rhombohedral Nb3C2 (niobium carbide) (R-3c), (0001) surface plane, film thickness 10.0 Å by r2SCAN → surface energy per unit area 3.34 J/m2
Cr2Rh5 (C2/c), (001) surface, 16.9 Å film by PBEsol → near-Fermi-level density of states (DOS, window half-width ≈ 0.2 eV) 1.196 states/eV per atom, electron spin polarization in an energy window around E_F 6.05 %, largest single-site spin moment (m_max) 2.233 μ_B
alpha-Pt2Si, Re incorporated on the Pt sublattice, 1 of 16 replaced by SOGGA11 → near-Fermi-level density of states (DOS, window half-width ≈ 0.4 eV) 0.264 states/eV per atom
Ba2IrPdIn4 (Amm2), (110) surface, 9.8 Å film by HSE06 (remark: doubtful: it includes the strain energy of another functional's geometry) → surface energy per unit area 0.89 J/m2